[r2SCAN with HSE06 band edges] rutile GeO₂ in No. 136, silicon in an interstitial position (remark: a lower state may be missing; an unsure finite-size correction; the host's gap may be too narrow; the carriers probably lie mostly on the host's atoms): (+4/+2) defect level above the top of the valence band = 2.71 eV, (+4/+2) defect level below the bottom of the conduction band = 1.05 eV
[LC-ωPBE] Si dangling bond with two Si and one O back bonds near the interface of Si(001) with a HfO₂/SiO₂ stack, 0.6 Å into the Si from interface 1, the upper (001) face of Si against SiO2, total charge 0, reaction: Si• + HCl → Si-Cl + H (remark: one path at one site in one model; the released atom ends up bonded, not free; not checked against measurements): formation energy of the initial state from the neutral dangling bond and gas-phase HCl = 0.77 eV, transition-state energy relative to the isolated neutral dangling bond and gas-phase HCl = 1.46 eV, energy of the separated products relative to the separated reactants = 0.58 eV
[r2SCAN] amorphous InGaZnO₄ with a low mass density of 5.24 g cm⁻³, In atom (bonded to 6 O; 3.85 Å from the defect) at an O vacancy holding one H (charge -1; as H on metal; the missing O was bonded to 2 In, 1 Ga and 1 Zn; nearest metals Zn at 1.8 Å, Ga at 1.9 Å, In at 2.0 Å, In at 2.6 Å and In at 3.8 Å) (remark: not checked against measurements; a learned potential made the glass; it may ionize in a larger cell; metals trap two of the electrons, and in HSE06 such forms are almost never as stable as charge +1; without the cell's charged background, about 0.2 eV higher per unit of positive charge; with the core hole its sign may differ): ΔEB(In 1s, initial state) with respect to the pristine-film In average = 0.02 eV, defect-induced initial-state shift in the In 1s binding energy of the same atom = 0.08 eV
[ωB97X-D3(BJ)] gaseous TeBr2, name: tellurium dibromide: Te–Br distance (center to ligand) = 2.456 Å, θ(Br–Te–Br) = 99 degrees
[RPBE//rev-vdW-DF2] MoO₂I₂* → MoO₂I* + I* on the Si-terminated Mo₃Si(110) surface (remark: it probably has a faster way to split): transition-state energy relative to the adsorbed reactant = 0.32 eV, apparent activation energy relative to the gas-phase reactant = -1.46 eV
[ωB97M-V/C-PCM//B3LYP-D4 with no outer waters] the aqueous equilibrium [Co(H2O)6]²⁺ + CHN4⁻ ⇌ [Co(CHN4)(H2O)5]⁺ + H2O, ligand, in any protonation state: tetrazolate (remark: the same calculation in ωB97M-V/SMD missed its lab check): log stability constant (log₁₀ K) at 25 °C = 7.3
[r2SCAN+rVV10] wurtzite-structure AlN with 25% of its cation sites occupied by Sc, (0001) epitaxial film, -2% biaxial strain, alloy modeled by one Al₃₆Sc₁₂N₄₈ SQS, polarization reversal of 48 formula units along the lowest path found without constraints: volume per cation site (TS) = 22.38 Å^3, transition-state c/a ratio = 1.645, calculated energy band gap (at the transition state) = 3.93 eV
[DD-PBE0] interstitial F in amorphous In-Ga-Zn oxide (In:Ga:Zn = 2:3:1), at a site where it rests at charge -1 as a fluoride ion, with F bonded to Zn at 2.14 Å, In at 2.20 Å, In at 2.29 Å, Fermi level at the conduction band minimum, against ½F2 (remark: a learned potential made the glass; not checked against measurements; one site in one model): defect formation energy, q = -1 = -3.99 eV
[r2SCAN+rVV10] tin-doped HfO₂ in the polar Pca2_1 phase, Sn on 18.8% of cation sites, fully relaxed Hf₂₆Sn₆O₆₄ supercell, one special quasi-random structure: average Z*_Born(Sn) = 4.52 e, average Z*_Born(Hf) = 5.18 e, average Z*_Born(O) = -2.53 e
[ωB97M-V//ωB97X-D3(BJ)] electron-induced loss of a singly charged iodine cation from gas-phase SiClI₃ leaving neutral SiClI₂ and 2 free electrons (remark: not checked against measurements): Eth (thermochemical, 0 K) = 13.19 eV
[r2SCAN+rVV10] amorphous Si₃N₄ film surface with NH₂ and NH site densities of 4.3 and 4.3 nm⁻², respectively, RuO4 adsorbed on a full inhibitor layer of butylamine (bound by BuNH2 → C4H11N*; 1.7 per nm²), simulation cell cross-section 1.16 nm² (remark: one patch of a glass that a learned potential made; the adsorbed precursor is ionized, so this holds only at about one per cell; the slab has a lower form): shortest oxygen–hydrogen distance, from the molecule to the surface = 2.15 Å, smallest separation between an O atom of the molecule and an H atom of an inhibitor = 1.89 Å, vertical distance of the precursor's Ru above the undisturbed layer's highest heavy atom = -0.6 Å, net Bader charge on the adsorbed molecule = -0.67 e
[LDA] wurtzite Al0.75Sc0.25N with Zr on 6.25% of the cation sites and compensating vacancies on 2.08% of the cation sites, stress-free, one quasi-random Al32Sc12Zr3N48 cell, single domain (remark: not checked against measurements): elastic constant C11 = 300 GPa, elastic constant C12 = 160 GPa, elastic constant C13 = 134 GPa, elastic constant C33 = 201 GPa, elastic constant C44 = 104 GPa